Tl4CdI6 [P4/mnc]; rVV10; formation enthalpy: -0.6 eV/atom
CsCl-type ScCu; revPBE; formation enthalpy: -0.3 eV/atom
cadmoselite (cadmium selenide); revPBE; formation enthalpy: -0.6 eV/atom [experiment: formation enthalpy -136.4 kJ/mol, or -0.7068 eV/atom]
orthorhombic perovskite SZO [No. 62]; DFT (PBE); formation enthalpy: -3.3 eV/atom [experiment: formation enthalpy -422.6 kcal/mol (298 K)]